DFT results

[RPBE] S at the asymmetric 82° grain boundary (-1 3 -2)/(-1 0 1) in C54 TiSi2, lowest arrangement found, 4.97 solute atoms per nm², with a the shortest axis and c the longest (remark: not checked against measurements; the solute changed the boundary's structure; counted from an added atom in the bulk, though it's lower there on a host's site; a lower structure may exist): segregation energy from an interstitial site in bulk TiSi2 (negative if bound) (mean per solute atom) = -2.53 eV